Computed values

formula; case; theory; remark; initial-state In 3d BE shift due to the defect for the atom with the lower of 2 distinct values 4.4 Å from its center [eV]; defect-induced In 3d BE shift without final-state effects (one atom 4.4 Å from the defect center, higher signed value of the 2 site types there) [eV]; initial-state contribution to the defect-induced Zn 2p binding-energy shift of an atom 4.6 Å from the defect's center [eV]; initial-state contribution to the defect-induced In 3d binding-energy shift of an atom 4.8 Å from the defect's center [eV]; initial-state contribution to the defect-induced O 1s binding-energy shift of an atom 5.1 Å from the defect's center [eV]; initial-state contribution to the defect-induced O 1s binding-energy shift of an atom 5.4 Å from the defect's center [eV]
amorphous Al2O3 film on amorphous In3GaZn2O8; "O vacancy with added 2 H (charge +4; 5.7 Å into the amorphous In3GaZn2O8 from the interface; nearest its centre are O at 1.4 Å, In at 1.8 Å and In at 2.1 Å) in a stack"; PBEsol on HSE06 geometries; "atoms' shifts narrowly missed their lab check; one small model of the interface; includes a wider rearrangement of the stack; the passivant doesn't stay bonded at the defect; the defect has rebonded away from its first site"; 0.53; 0.85; 1.45; 0.99; 0.48; 1.03